Calculated properties

| crystal | symmetry | method | remark | energy of mixing ΔE_mix (reference states: IrO2 and WO2, both in space group P42/mnm) [meV atom⁻¹] |
|---|---|---|---|---|
| orthorhombic Ir3WO8 | Immm, No. 71 | OFR2 | doubtful: it includes the strain energy of another functional's geometry | -18.71 |